First-principles data

| Formula | Symmetry | System | experimental value | Method | Remark | Result |
|---|---|---|---|---|---|---|
| Sn6As2Te3 | R-3m | - | - | r2SCAN+rVV10 | - | volume 29 Å³/atom |
| RbMnF4 | P4/mbm | - | RbMnF4 (phase not stated): ordered moment = 2.47 μB (for Mn, 1.5 K, neutron powder diffraction) | GGA-PBE | - | largest atomic moment 3.20 μB; magnetisation 0.46 T; lead of parallel spins over the best other order 0.0 meV per magnetic atom |
| CuFeCl4 | P-42c | - | - | r²SCAN | - | largest altermagnetic splitting 0.20 eV; mean altermagnetic splitting 0.041 eV; lead of the best altermagnetic order over the best other 0.4 meV per magnetic atom |
| PmO(NO3) | Pmmn | - | - | rev-vdW-DF2 | - | formation energy -1.7 eV/atom |
| beta-VTeO4 | P21/c | - | - | r2SCANh | - | largest atomic moment 0.70 μB; magnetisation 0.14 T; lead of parallel spins over the best other order 0.0 meV per magnetic atom |
| BaCo3O6 | P63/m | - | - | r²SCAN | - | density 5.36 g/cm³; cohesive energy 5.04 eV/atom |
| LuMoO4(IO3) | P3 | - | - | r2SCAN+D4 | - | volume 19 Å³/atom |
| TiTa2V3 | R-3m | - | - | GGA-PBE | - | magnetic moment 0.0 μB/atom |
| Y2RuGa3 | Cmcm | - | - | r²SCAN | - | volume 19 Å³/atom |
| CaNbO2N (calcium niobium oxynitride) | I212121 | - | - | r2SCAN+rVV10 | - | density 4.85 g/cm³; energy above competing phases 28 meV/atom; cohesive energy 6.47 eV/atom |
| V3O7 | P21/m | - | - | r2SCAN+U | the magnetic order is undecided | largest atomic moment 0.41 μB; magnetisation 0.08 T; size of the spin polarisation at Fermi level 100 %; lead of parallel spins over the best other order 0.2 meV per magnetic atom |
| LuAsO4 (lutetium arsenate) | I41/a | - | - | r²SCAN | - | magnetic moment 0.0 μB/atom |
| IrSBr | Pmmn | - | - | r2SCAN+rVV10 | - | volume 22 Å³/atom |
| Lu3Mn3Ga2Si | P-62m | - | - | r²SCAN | - | magnetic moment 0.0 μB/atom |
| Co2Ni3Zn5 | P4/mmm | u: 6.8, double counting: fixed, kelvin: 600 | - | PBEsol+DMFT at 600 K with U = 6.8 eV and a fixed double counting, paramagnetic | - | paramagnet's gap by DMFT 0.0 eV; mass enhancement by DMFT 2.3; electronic heat capacity coefficient γ by DMFT, per formula unit 45.1 mJ/(mol K²); paramagnet's largest lasting local moment along one axis by DMFT 0.8 μB; largest instantaneous local moment along one axis by DMFT 1.51 μB |
| SrCaCu | Pnma | - | - | r²SCAN | - | formation energy 0.0 eV/atom |